{"formula": "ZnF2(110) facet", "case": "ligand transfer F* + Hacac → acac* + HF, which hands acac to a top Zn atom (originally bonded to 5 F), 1.65 nm² surface cell", "xc": "r2SCAN+rVV10", "remark": "the product has a lower form", "d(O–Zn) of the new bond in the product [Å]": 1.93}